Crystal & Symmetry & Case & Theory & Result \\
\hline
hexagonal Fe$_{3}$Ge & - & point defect $\mathrm{Ni_{Fe}}$, Ni doping level: 8.33% & DFT (r2SCAN) & mean density of states in a window of roughly ±0.4 eV centred on E$_{F}$ 0.567 states/eV per atom; electron spin polarization in an energy window around E$_{F}$ -27.85 %; total spin moment m$_{s}$ of the cell 28.67 μ_B; largest local magnetic moment (spin contribution) 2.746 μ_B \\
V3Cr5 & Im-3m & Ni substituting for Cr (next to 8 Cr), 1 in 20 & MACE-MPA-0 (machine-learned potential) & substitution energy 0.60 eV \\